amorphous InGaZnO4 of low density (5.53 g/cm³), O atom (bonded to 1 Ga and 2 Zn; 3.81 Å from the defect) at an O vacancy (charge 0; the missing O was bonded to 1 In, 2 Ga and 1 Zn; nearest metals Zn at 1.5 Å, Ga at 1.7 Å, Ga at 2.3 Å, In at 2.4 Å and Ga at 3.7 Å) | r²SCAN (remark: not checked against measurements; a learned potential made the glass; with the core hole its sign may differ) | initial-state O 1s binding-energy shift (relative to its element's mean in the defect-free film): -0.58 eV | initial-state O 1s binding-energy shift (relative to the same atom without the defect): 0.01 eV